compound & case & method & remark & distance from Sr to its nearest neighbor [Å] \\
\hline
an extra Sr atom in porous organosilicate glass (SiCOH) with two methyl groups to three Si & charge +2, mean over cells' lowest sites & r²SCAN & this method missed its lab check; the glass is a bond-switching model & 2.55 \\